Calculated properties

formula  symmetry  system  functional  volume [Å³ per atom]
W₂Mo₂SSe₇  P3m1  -0.5% biaxial strain in the (0001) plane  PBE+D3(BJ)  19.3
Y₂PCl₃  P4/mmm  +1% uniaxial strain along [110]  GGA-PBEsol  26.2